DFT results

According to transition-state theory on optB88-vdW//r2SCAN+rVV10, tetrakis(tert-butoxo)hafnium adsorbed on a full inhibitor layer of butanethiol (bound by BuSH + OH* → C4H9S* + H2O; 3.3 per nm²) on amorphous HfO2 with 6.7 OH/nm² (1.19 nm² supercell) (remark: not checked against measurements; crowded by its periodic images; one patch of a glass that a learned potential made; with estimated vibrations) has an activation energy for molecular desorption from the Arrhenius equation at 250 °C of 1.41 eV, a log10 of the rate coefficient for molecular desorption in s⁻¹ at 150 °C of 4.0, a log10 of the rate coefficient for molecular desorption in s⁻¹ at 250 °C of 7.3 and a log10 of the rate coefficient for molecular desorption in s⁻¹ at 350 °C of 9.4.